{"compound": "thermal ALD of Ru on Ru(0001) from Ru(C2H5)Cp(CO)2, then HI, then H2", "system": "doses: 10 Pa for 2 s then 100 Pa for 10 s then 100 Pa for 10 s, with 5 s purges", "method": "a mean-field microkinetic model on r²SCAN+rVV10//rev-vdW-DF2 (worse than guessing on published processes)", "remark": "this model missed its lab check; the model has no sink for the precursor's carbon, so any that stays limits growth; no growth of Ru, with solid C favoured; that may be false, as this functional puts deposition too far uphill; not yet steady", "net Ru growth per cycle (100 °C) [atoms/nm²]": 0.00}